DFT results

OH-terminated amorphous SiO$_2$ (4.1 OH/nm²), reaction O-SiHMe(OEt)* + H2O → O-SiHMe(OH)* + EtOH (co-reactant's ligand exchange; following O-H* + SiHMe(OEt)2 → O-SiHMe(OEt)* + EtOH; the grafted Si is bonded to one O of the surface), slab model with a 1.45 nm² lateral cell by ωB97M-V//r2SCAN+rVV10 (remark: not checked against measurements; one patch of a glass that a learned potential made) -> adsorption energy before reaction (negative if bound) -0.44 eV, reaction energy (from the separated reactants to the separated products) 0.31 eV, reaction energy (from the separated reactants to the separated products, at the best site found) 0.23 eV, reaction energy (from the separated reactants to the adsorbed products, before desorption) -0.16 eV, desorption energy of the gaseous product 0.47 eV
shorted MIM capacitor with a wurtzite AlN(0001) dielectric and Mo(110) electrodes, 6 cation planes thick, bcc Mo strained to fit the film, abrupt single-domain model, at the interface that the polarization points away from by r2SCAN+rVV10 (remark: not checked against measurements) -> areal density of contacts from the film's N to the electrode's Mo 21.6 per nm², shortest length of contacts from the film's N to the electrode's Mo 2.15 Å, mean length of contacts from the film's N to the electrode's Mo 2.39 Å, areal density of contacts from the film's Al to the electrode's Mo 21.6 per nm², shortest length of contacts from the film's Al to the electrode's Mo 2.73 Å, mean length of contacts from the film's Al to the electrode's Mo 2.97 Å